Computed values

According to GGA-PBEsol, tetragonal GaInRb<sub>2</sub>Se<sub>4</sub> in I-42m has a bulk modulus of 23 GPa.
At the MACE-MPA-0 (machine-learned potential) level, orthorhombic AlF<sub>5</sub>Ni in Immm shows a volume of 11.7 Å³ per atom.